Simulation summary

V3PtN in Pm-3m was studied in vdW-DF3-opt2 (remark: without LO-TO splitting), where its highest optical phonon frequency at Γ equals 717 1/cm.

Within HSE, orthorhombic Mo5 Nb1 in #65 is found to have a compression modulus of 270 GPa.